Simulation summary

- first-order saddle point on the gas-phase ligand-exchange pathway from WO(C2H5)F3 + Zn(C2H5)2 to WO(C2H5)2F2 + Zn(C2H5)F, singlet-state reaction: ωB97X-D3(BJ) Zn-F distance (forming bond) 2.42 Å, Zn-F Mayer bond order (forming bond) 0.09